Q: What does HSE give for Li4Cl3Br in Pm-3m, #221 (+2.4% isotropic strain within the (001) plane)?
A: The calculated E_g (direct) is 7.092 eV, the strain energy is 3.185 meV per atom and the mean in-plane stress (negative in compression) is 1.127 GPa.

Task: estimate the GGA-PBEsol result for Ga2HgSeTe3 in P1, #1.
Answer: softest optical mode frequency at q = 0 (negative if unstable) 41.53 1/cm

Task: estimate the LAK result for SnInSb in P3m1, #156 (uniaxial strain ∥ [0001]: -1.5%).
Answer: cell volume per atom 33.4 A^3/atom

Task: estimate the r2SCAN+SOC result for Ag4ScY in C2/m, #12 (+1% isotropic strain within the (010) plane).
Answer: cell volume per atom 20.0 A^3/atom